Task: estimate the DFT (r2SCAN) result for Ni5Pd6Cu (#71).
Answer: bulk resistivity times mean free path along the axis where the product is largest 9.20 ×10⁻¹⁶ Ω m² and spin polarization P of the electric current 56 %